Computed values

According to r2SCAN meta-GGA, MgFeRhPd [F$\bar{4}$3m, cubic] has an average Bader volume of Mg of 5.0 Å³, an average Bader volume of Fe of 11.6 Å³, an average Bader volume of Rh of 20.6 Å³ and an average Bader volume of Pd of 19.9 Å³.
According to r²SCAN+rVV10, BaCaPdAl [R3m, rhombohedral] has an average Bader volume of Ba of 41.0 Å³, an average Bader volume of Ca of 30.5 Å³, an average Bader volume of Pd of 41.0 Å³ and an average Bader volume of Al of 20.2 Å³.
According to r2SCAN meta-GGA, Ba$_4$SrAg [C2/c, monoclinic] has an average Bader volume of Ba of 50.8 Å³, an average Bader volume of Sr of 79.0 Å³ and an average Bader volume of Ag of 45.7 Å³.
According to r²SCAN+U, BaCuPdF$_6$ [C2, monoclinic] has an average Bader volume of Ba of 26.4 Å³, an average Bader volume of Cu of 8.9 Å³, an average Bader volume of Pd of 15.2 Å³ and an average Bader volume of F of 15.8 Å³.
According to r2SCAN meta-GGA, ZrNb$_3$In$_2$C$_2$ [P3m1, trigonal] has an average Bader volume of Zr of 14.2 Å³, an average Bader volume of Nb of 14.6 Å³, an average Bader volume of In of 24.3 Å³ and an average Bader volume of C of 12.1 Å³.
At the r2SCAN meta-GGA level, Ta$_6$CN$_2$ [P$\bar{3}$1m, trigonal] shows an average Bader volume of Ta of 15.1 Å³, an average Bader volume of C of 10.8 Å³ and an average Bader volume of N of 9.8 Å³.
According to r²SCAN+rVV10, Ni$_5$SnS$_2$ [I4/mmm, tetragonal] has an average Bader volume of Ni of 11.5 Å³, an average Bader volume of Sn of 14.7 Å³ and an average Bader volume of S of 20.9 Å³.
At the r2SCAN meta-GGA level, RbSbF5 [P1] shows an average Bader volume of Rb of 26.7 Å³, an average Bader volume of Sb of 15.6 Å³ and an average Bader volume of F of 16.5 Å³.
According to r²SCAN+rVV10, UBaK2Se4 [P2/m, monoclinic] has an average Bader volume of K of 22.5 Å³, an average Bader volume of Ba of 27.5 Å³, an average Bader volume of U of 21.8 Å³ and an average Bader volume of Se of 41.5 Å³.
At the r2SCAN meta-GGA level, LaAu$_2$Sn$_2$ [I4/mmm, tetragonal] shows an average Bader volume of La of 24.0 Å³, an average Bader volume of Au of 26.2 Å³ and an average Bader volume of Sn of 23.1 Å³.
At the r2SCAN meta-GGA level, Hf$_4$RhN$_2$ [Cmcm, orthorhombic] shows an average Bader volume of Hf of 13.7 Å³, an average Bader volume of Rh of 24.8 Å³ and an average Bader volume of N of 12.5 Å³.
According to r2SCAN meta-GGA, Ti$_3$ZnO [Cmcm, orthorhombic] has an average Bader volume of Ti of 12.1 Å³, an average Bader volume of Zn of 20.9 Å³ and an average Bader volume of O of 9.8 Å³.
At the r2SCAN meta-GGA level, TaWB [Cmcm] shows an average Bader volume of Ta of 12.4 Å³, an average Bader volume of W of 16.7 Å³ and an average Bader volume of B of 9.3 Å³.
According to r2SCAN meta-GGA, Mo$_2$CoNi [Pmm2, orthorhombic] has an average Bader volume of Mo of 13.9 Å³, an average Bader volume of Co of 11.9 Å³ and an average Bader volume of Ni of 11.9 Å³.
At the r2SCAN meta-GGA level, TaNbAu2 [Cmm2] shows an average Bader volume of Ta of 16.7 Å³, an average Bader volume of Nb of 15.8 Å³ and an average Bader volume of Au of 19.0 Å³.
At the r2SCAN meta-GGA level, TlSrO$_2$Cl [P2$_1$/m, monoclinic] shows an average Bader volume of Tl of 20.8 Å³, an average Bader volume of Sr of 18.4 Å³, an average Bader volume of Cl of 36.0 Å³ and an average Bader volume of O of 17.1 Å³.